First-principles data

Crystal, System, Functional, Remark, "Defect formation energy, q = 0 [eV]"
one extra H2O molecule (intact or dissociated into two OH groups) in amorphous In-Ga-Zn-O (In:Ga:Zn = 1:2:1), "at a site beside a void where it rests at charge 0 as two hydroxyls, with O bonded to Ga at 1.88 Å, Ga at 1.90 Å, and O bonded to Ga at 1.98 Å, Ga at 2.00 Å, Fermi level at the conduction band minimum, against water vapour", r2SCAN, "a learned potential made the glass; not checked against measurements, and a related check on crystals missed; without dispersion; one site in one model", -1.45